Calculated properties

Ta2NbPS10 (space group Pmm2, orthorhombic), P = 1.5 GPa
functional: DFT-r2SCAN
remark: doubtful: the cells may differ in a second way, such as a distortion that only some of them made, so their differences needn't come from the stated change
DOS near EF (about ±0.4 eV): 0.376 states/eV per atom

ordered ZnS0.5Te0.5 (space group R3m, rhombohedral), -0.8% equibiaxial strain in (0001)
functional: DFT-PBEsol
energy relative to the unstrained structure: 1.262 meV per atom
average in-plane normal stress (+ tensile, − compressive): -0.972 GPa

NaCl-type HgTe
functional: DFT-PBEsol
DOS at the Fermi level: 0.558 states/eV per atom
average Fermi velocity: 8.860 10⁵ m/s

PtCo2Pd5 (space group Pm)
functional: MACE-MPA-0 (machine-learned potential)
modulus of rigidity (Hill average): 67.45 GPa
VRH Young's modulus: 179.7 GPa